BEEF-vdW on rev-vdW-DF2 geometries run on clean platinum (111) surface, ordered monolayer of the carboxylic acid C8H8O2 (R-COOH → RCOO* + ½ H2, R = benzyl), packing density 3.75 molecules/nm², 1 per supercell (remark: this kind of calculation missed its lab check; such changes were mostly too negative) finished: change in work function on coating = -1.51 eV
r2SCAN run on tetragonal TiAl3 (space group I4/mmm), iodine trapped by the titanium vacancy, 3 Ti and 9 Al neighbouring I, after migration of one Al from its own sublattice to that of Ti (remark: rough, from a coarse k-mesh) finished: relaxation volume = 11.9 Å³
r2SCAN run on amorphous In-Ga oxide (In:Ga = 1:2), Ga atom (bonded to 5 O; 3.73 Å from the defect) at an O vacancy (charge +2; the missing O was bonded to 2 In and 1 Ga; nearest metals In at 1.6 Å, Ga at 2.6 Å, In at 2.6 Å, Ga at 3.1 Å and Ga at 3.6 Å) (remark: such values missed their lab check; a learned potential made the glass; includes a lasting rearrangement of the glass) finished: quadrupole coupling C_Q of ⁷¹Ga = -9.5 MHz, field-gradient asymmetry η = 0.64
HSE06 run on cubic Y2O3, yttrium-site titanium (Ti_Y), charge-state-specific ground-state geometry (remark: the supercell may bias an open shell's anisotropy; not checked against measurements) finished: lowest principal value of the elastic dipole (positive if it expands the crystal) (charge 0) = -10.2 eV, middle principal value of the elastic dipole (positive if it expands the crystal) (charge 0) = -10.2 eV, highest principal value of the elastic dipole (positive if it expands the crystal) (charge 0) = -9.0 eV
RPBE//r2SCAN+rVV10 run on amorphous SiO2 surface with 4.1 OH groups per square nanometer, reaction O-H* + O-Pd(acac)* → (O)2Pd* + Hacac (later ligand exchange; following O-H* + Pd(acac)2 → O-Pd(acac)* + Hacac; the grafted Pd is bonded to one O and one OH of the surface), 1.45 nm² supercell (remark: not checked against measurements; one patch of a glass that a learned potential made; the initial surface has a lower form) finished: reaction energy (to the separated products, at the best site found) = 1.99 eV
HSE06 run on ZnTe, vacancy on the zinc sublattice (V_Zn), spin state with total moment 1 μB for defect charge -1 and 0 μB for defect charge -2 finished: transition level above valence band (-1/-2) = 0.46 eV, transition level below conduction band (-1/-2) = 1.79 eV
HSE06 run on sapphire (Al2O3), chlorine–hafnium defect pair (Cl_O–Hf_Al), charge-state-specific ground-state geometry (remark: the pair may not be bound; not checked against measurements) finished: relaxation volume (charge +2, Fermi level at the valence band top) = 21.4 Å³, relaxation volume (charge +2, Fermi level at the conduction band bottom) = 37.8 Å³, slope of the formation energy with tensile biaxial strain in the (001) plane (charge +2, Fermi level at the valence band top) = -419 meV/%, slope of the formation energy with tensile strain under uniaxial stress along [100] (charge +2, Fermi level at the valence band top, minimum over orientations) = -182 meV/%, slope of the formation energy with tensile strain under uniaxial stress along [100] (charge +2, Fermi level at the valence band top, maximum over orientations) = -127 meV/%
rev-vdW-DF2 run on Nb_3 cluster on the clean m-HfO2(-111) surface, minimum-energy configuration found, non-reacted with the surface (remark: the same calculation in r2SCAN+rVV10 missed its lab check) finished: energy per atom relative to the bulk metal = 2.25 eV
r2SCAN with a full core hole run on amorphous In-Ga-Zn oxide (In:Ga:Zn = 4:1:1), O atom (neighbours Ga at 2.01 Å (which has 6 O), In at 2.14 Å (5 O), In at 2.19 Å (6 O)), defect-free, quenched sample 5, rearranged to a lower form, 1 eV broadening, energy scale calibrated to ZnO's measured peak (remark: such values missed their lab check; a learned potential made the glass) finished: peak energy of the O K-edge absorption (5th of 5 peaks) = 546.2 eV
HSE06 run on Si dangling bond (backed by three C) with N in place of the Si near the interface of SiO2 on the polar faces of 4H-SiC (model 3), 0.7 Å from the SiO2/4H-SiC(0001) Si-face interface (interface 1), on the 4H-SiC side (remark: one site in one model) finished: net spin moment (charge state -2) = 0.00 μB, length of the N atom's shortest bond, to C (charge state -2) = 1.520 Å, intrinsic atomic orbital (IAO) charge of the N atom (charge state -2) = -0.59 e
PBEsol on r2SCAN geometries run on TiN(001)–amorphous SiO2–TiN(001) junction with O added at an areal density of 1.7 nm⁻², H on O's site (2.0 Å into the amorphous SiO2 from the electrode's outer plane; nearest its centre are H at 0.0 Å, Si at 1.5 Å and Ti at 2.1 Å) in a stack (remark: atoms' shifts narrowly missed their lab check; one small model of the interface) finished: initial-state O 1s binding-energy shift caused by the defect (one atom 3.0 Å from the defect's centre) = -0.37 eV, initial-state N 1s binding-energy shift caused by the defect (one atom 3.0 Å from the defect's centre) = 0.01 eV, initial-state Si 2p binding-energy shift caused by the defect (one atom 3.0 Å from the defect's centre) = -0.16 eV, initial-state Si 2p binding-energy shift caused by the defect (one atom 3.2 Å from the defect's centre) = -0.05 eV
ωB97X-D3(BJ) run on gas-phase oxidative addition TaHCp2 + HBr → TaH2Cp2Br finished: Hirshfeld charge on the Ta in the product = 0.33 e
RPBE on rescaled r2SCAN geometries run on Mo (space group Im-3m), H-O pair (interstitial H and interstitial O), 108-site supercell (remark: not checked against measurements; only an order of magnitude, with no vibrational entropy) finished: log10 of the equilibrium pairing constant (the pairs' concentration over the product of the lone atoms', all per host atom, in dilute solution at 100 °C) = 3.4, log10 of the equilibrium pairing constant (the pairs' concentration over the product of the lone atoms', all per host atom, in dilute solution at 400 °C) = 2.2
RPBE ΔSCF on r2SCAN+rVV10 geometries run on bare W(110) surface, C atom (bonded to 3 H and N; one of 6 alike) of intact adsorbed SiH(NMe2)3, at a coverage of 0.88/nm² (remark: not checked against measurements; at best metastable, as a reacted form is lower) finished: core-level C 1s binding-energy shift (relative to C bonded to 3 H and N in gaseous SiH(NMe2)3, after adding the adsorbate-free surface's work function) = -0.76 eV
TASK run on interstitial oxygen near the interface between amorphous HfO2 and monolayer WS2, 0.3 Å into the monolayer WS2 from interface 1, bonded to 3 Hf at charge +1, bonded to 3 Hf at charge -2 (remark: one site in one model; includes a wider rearrangement of the stack; the defect moves or rebonds away from this site; not converged with the cell's size; its depth differs with its charge; the same calculation in HSE06 missed its lab check) finished: effective correlation energy U (charge 0) = 3.84 eV, effective correlation energy U (charge -1) = -2.36 eV
HSE06 run on single F-for-O substitution in an amorphous oxide with cation composition In:Ga:Zn = 3:1:1, mean over 3 sites with 2 In + 1 Zn around the defect's anion (remark: a learned potential made the glass; not checked against measurements; a lower hop is often missed; one hop doesn't show how mobile it is) finished: lowest single-hop barrier (charge +1, F moves to another place) = 1.32 eV